Q: What does DFT-LDA give for a (110) slab of ErHg2Cd [Fm-3m]?
A: The E_surf is 1.02 J/m^2.

Q: What does r2SCAN+rVV10 give for a (11-2) slab of NbSe2I2 [C2/m]?
A: The E_surf is 0.22 J/m^2.

Task: estimate the DFT (r2SCAN) result for a (10-16) slab of ScRh2In [P63/mmc].
Answer: E_surf 1.37 J/m^2

Task: estimate the DFT (r2SCAN) result for a (010) slab of SnAs2 [Pnnm].
Answer: E_surf 0.29 J/m^2

Task: estimate the DFT (r2SCAN) result for a (103) slab of HgAl2SiAs4 [I-42m].
Answer: E_surf 0.77 J/m^2

Q: What does DFT (r2SCAN) give for a (0001) slab of Pd3Tl2S2 [R-3m]?
A: The E_surf is 0.32 J/m^2.

Task: estimate the r2SCAN+rVV10 result for a (0001) slab of SnSb2Te4 [P63mc].
Answer: E_surf 0.16 J/m^2

Task: estimate the DFT (r2SCAN) result for a (0001) slab of MgSi10C10 [P3m1] (remark: may be polar).
Answer: E_surf 1.86 J/m^2

Task: estimate the DFT (r2SCAN) result for a (210) slab of ScTiAu4 [P4/mmm].
Answer: E_surf 1.56 J/m^2

Task: estimate the DFT (r2SCAN) result for a (110) slab of Lu3HfPt4Sn4 [I-42m].
Answer: E_surf 1.43 J/m^2

Task: estimate the r2SCAN+rVV10 result for a (110) slab of Ag3Ge2Si3P6 [I-43m].
Answer: E_surf 1.25 J/m^2

Q: What does DFT (r2SCAN) give for a (10-14) slab of alpha-AlF3 [R-3c]?
A: The E_surf is 1.17 J/m^2.

Q: What does r2SCAN+rVV10 give for the (11-23) surface of GaSi3Se [P-3m1]?
A: The E_surf is 1.33 J/m^2.

Task: estimate the r2SCAN+rVV10 result for a (125) slab of Ta4WAs5 [I41].
Answer: E_surf 2.19 J/m^2

Task: estimate the DFT (r2SCAN) result for a (10-12) slab of Mn3Pt [P63/mmc].
Answer: E_surf 1.74 J/m^2

Q: What does r2SCAN+rVV10 give for a (001) slab of RhH3 [C2/m]?
A: The E_surf is 0.45 J/m^2.

Task: estimate the r2SCAN+rVV10 result for a (21-1) slab of HgZn2Be7Te10 [C2].
Answer: E_surf 0.49 J/m^2

Q: What does DFT (r2SCAN) give for a (031) slab of AgGaSi2As2P2 [C2]?
A: The E_surf is 0.68 J/m^2.

Task: estimate the DFT (r2SCAN) result for the (001) surface of BaMn2As2 [I4/mmm] (remark: may be polar).
Answer: E_surf 1.25 J/m^2

Task: estimate the DFT (r2SCAN) result for the (811) surface of Zr6TaSbO17 [Ima2] (remark: may be polar).
Answer: E_surf 1.47 J/m^2

Task: estimate the DFT (r2SCAN) result for the (0001) surface of TaS [P-6m2].
Answer: E_surf 0.59 J/m^2

Q: What does DFT (PBEsol) give for a (10-12) slab of Hf5Ir3B [P63/mcm]?
A: The E_surf is 2.03 J/m^2.

Task: estimate the DFT (r2SCAN) result for a (10-12) slab of Zr3BSe2 [P63/mmc].
Answer: E_surf 1.68 J/m^2

Task: estimate the DFT (r2SCAN) result for a (111) slab of LiTl2CoF6 [Fm-3m].
Answer: E_surf 0.22 J/m^2